Computed values

Task: estimate the harmonic transition-state theory on rev-vdW-DF2 result for the surface reaction CH<sub>2</sub>C(C)CH<sub>2</sub>O* + O* ⟶ CH<sub>2</sub>C(C)CHO* + OH* on the Ru(10-15) slab (remark: this method missed its lab check on barriers).
Answer: log10 of the forward rate constant in s⁻¹ (200 °C, per site at unit coverages) -1.8, log10 of the forward rate constant in s⁻¹ (300 °C, per site at unit coverages) 0.7, log10 of the forward rate constant in s⁻¹ (400 °C, per site at unit coverages) 2.4 and log10 of the backward rate constant in s⁻¹ (300 °C, per site at unit coverages) 1.0

Task: estimate the harmonic transition-state theory on rev-vdW-DF2 result for the reaction (MeCp)* → cyclo[C(CH2)CHCHCHCH]* + H* on Rh(211) (remark: this method missed its lab check on barriers).
Answer: log10 of the forward rate constant in s⁻¹ (200 °C) 9.5, log10 of the forward rate constant in s⁻¹ (300 °C) 10.0, log10 of the forward rate constant in s⁻¹ (400 °C) 10.4 and log10 of the backward rate constant in s⁻¹ (300 °C, per site at unit coverages) 6.4

Task: estimate the harmonic transition-state theory on RPBE//rev-vdW-DF2 result for CH<sub>3</sub>N(CH<sub>3</sub>)CH<sub>2</sub>C(CH<sub>3</sub>)(O)O(a) → CH<sub>3</sub>N(CH<sub>3</sub>)CHC(CH<sub>3</sub>)(O)O(a) + H(a) on the Cu(111) facet.
Answer: log10 of the forward rate constant in s⁻¹ (200 °C) 8.3, log10 of the forward rate constant in s⁻¹ (300 °C) 9.4, log10 of the forward rate constant in s⁻¹ (400 °C) 10.1 and log10 of the backward rate constant in s⁻¹ (300 °C, per site at unit coverages) 11.9

Task: estimate the harmonic transition-state theory on rev-vdW-DF2 result for the reaction N2* → 2 N* on Co/Si-terminated CoSi(100) (remark: this method missed its lab check on barriers).
Answer: log10 of the forward rate constant in s⁻¹ (200 °C) -15.5, log10 of the forward rate constant in s⁻¹ (300 °C) -10.8, log10 of the forward rate constant in s⁻¹ (400 °C) -7.4, log10 of the backward rate constant in s⁻¹ (300 °C, per site at unit coverages) -2.2 and log10 of the reaction probability per collision from the gas (300 °C) -17.9